Formula  Case  Functional  Remark  Energy change on dissociation at 0 K [eV]
Co + S⁺ dissociation channel of gas-phase CoS⁺  -  ωB97M-V//ωB97X-D3(BJ)  not checked against measurements; the double hybrid and the other functionals disagree  5.67
gas-phase dissociation Ir(C5Me5)(C2H4)⁺ → Ir(C5Me5) + C2H4⁺  -  ωB97M-V//ωB97X-D3(BJ)  not checked against measurements; a ground state's spin is unsure  7.05
gas-phase dissociation SiH3(nPr)⁺ → SiH2(nPr)⁺ + H  -  ωB97M-V//ωB97X-D3(BJ)  not checked against measurements  1.11
C + I⁺ dissociation channel of gas-phase CI⁺  -  ωB97M-V//ωB97X-D3(BJ)  not checked against measurements  4.33
gas-phase dissociation Te(iPr)Cl⁺ → TeCl⁺ + iPr  -  ωB97M-V//ωB97X-D3(BJ)  not checked against measurements  2.88
gas-phase reaction SiH2F⁻ → SiH2⁻ + F  -  ωB97M-V//ωB97X-D3(BJ)  not checked against measurements  5.82
gas-phase dissociation InMe2(StBu)⁻ → InMe(StBu) + CH3⁻  -  ωB97M-V//ωB97X-D3(BJ)  not checked against measurements  3.22
the gas-phase dissociation AlMe2(SMe)⁺ → AlMe2 + SMe⁺  -  ωB97M-V//ωB97X-D3(BJ)  not checked against measurements  4.64
gas-phase dissociation SiF(NHMe)⁺ → SiF⁺ + NHMe  -  ωB97M-V//ωB97X-D3(BJ)  not checked against measurements  2.49
gas-phase dissociation AlMe2(AsH3)⁺ → AlMe(AsH3) + CH3⁺  -  ωB97M-V//ωB97X-D3(BJ)  not checked against measurements  6.53
the gas-phase dissociation ZrCp(NH2)⁺ → Zr(NH2) + Cp⁺  -  ωB97M-V//ωB97X-D3(BJ)  not checked against measurements; a ground state's spin is unsure  7.15
gas-phase dissociation BMe3(NCMe)⁻ → BMe2(NCMe)⁻ + CH3  NCMe: acetonitrile  ωB97M-V//ωB97X-D3(BJ)  not checked against measurements  2.08
the gas-phase dissociation Ni(PMe3)⁻ (in loosely held pieces) → Ni⁻ + PMe3  -  ωB97M-V//ωB97X-D3(BJ)  not checked against measurements; unsure, as CCSD(T) disagrees; the double hybrid and the other functionals disagree  0.26
gas-phase dissociation Rh(chd)⁺ → Rh + chd⁺  chd: 1,3-cyclohexadiene  ωB97M-V//ωB97X-D3(BJ)  not checked against measurements; unsure, as CCSD(T) disagrees; a ground state's spin is unsure; an atom's spin-orbit lowering may be too small  4.11
gas-phase unimolecular decomposition of the ZrCl2Br cation to ZrClBr + Cl⁺  -  ωB97M-V//ωB97X-D3(BJ)  not checked against measurements  10.40
removal of a neutral PF3 fragment from Ni(CO)(PF3)⁺ in vacuum to leave Ni(CO)⁺  -  ωB97M-V//ωB97X-D3(BJ)  not checked against measurements; far from the other functionals; the double hybrid and the other functionals disagree  1.45
gas-phase reaction SbBr2(NH2)⁻ → SbBr(NH2)⁻ + Br  -  ωB97M-V//ωB97X-D3(BJ)  not checked against measurements  3.05
gas-phase dissociation MeSH⁺ → SMe⁺ + H  parent molecule: methanethiol  ωB97M-V//ωB97X-D3(BJ)  not checked against measurements  3.52
gas-phase dissociation BiMe3⁺ → BiMe2 + CH3⁺  -  ωB97M-V//ωB97X-D3(BJ)  not checked against measurements  3.95
gas-phase dissociation SnMe2(CF3)⁺ → SnMe(CF3)⁺ + CH3  -  ωB97M-V//ωB97X-D3(BJ)  not checked against measurements  3.03
gas-phase dissociation SiCl3(NSi2H6)⁺ → SiCl3 + NSi2H6⁺ (rearranged)  -  ωB97M-V//ωB97X-D3(BJ)  not checked against measurements  1.19
the gas-phase dissociation HfCl4(C2H4)⁺ (in loosely held pieces) → HfCl3(C2H4)⁺ + Cl  -  ωB97M-V//ωB97X-D3(BJ)  not checked against measurements; DFT may falsely share the charge between the ion's pieces  1.49
the gas-phase dissociation AlH(NEt2)⁻ → AlH⁻ + NEt2  -  ωB97M-V//ωB97X-D3(BJ)  not checked against measurements  3.36
gas-phase dissociation SbH2(OiPr)⁻ → SbH2⁻ + OiPr  -  ωB97M-V//ωB97X-D3(BJ)  not checked against measurements  1.52
the gas-phase dissociation Ge(OH)(dmap)⁺ → Ge(OH)⁺ + dmap  dmap: 1-dimethylamino-2-propoxo  ωB97M-V//ωB97X-D3(BJ)  not checked against measurements  3.60
gas-phase reaction ReCl4⁻ → ReCl3⁻ + Cl  -  ωB97M-V//ωB97X-D3(BJ)  not checked against measurements; a ground state's spin is unsure  4.35
unimolecular dissociation pathway MoO(NH2)2⁻ → NH2⁻ + MoO(NH2) in vacuum  -  ωB97M-V//ωB97X-D3(BJ)  not checked against measurements  3.94
reaction IrHF⁺(g) → IrF⁺(g) + H(g)  -  ωB97M-V//ωB97X-D3(BJ)  not checked against measurements  2.80
gas-phase dissociation Bi(NMe2)2⁻ → Bi(NMe2) + NMe2⁻  -  ωB97M-V//ωB97X-D3(BJ)  not checked against measurements; a ground state's spin is unsure  2.32
the gas-phase dissociation HfCl4(OMe2)⁺ → HfCl4⁺ + Me2O  -  ωB97M-V//ωB97X-D3(BJ)  not checked against measurements  2.37
the gas-phase dissociation SnCl4(NH3)⁺ → SnCl4⁺ + NH3  -  ωB97M-V//ωB97X-D3(BJ)  not checked against measurements  1.85
gas-phase dissociation AuMe3(PMe3)⁻ (in loosely held pieces) → AuMe2(PMe3) + CH3⁻  -  ωB97M-V//ωB97X-D3(BJ)  not checked against measurements; the ion is at best metastable; a dipole-bound anion wouldn't show in this basis  2.30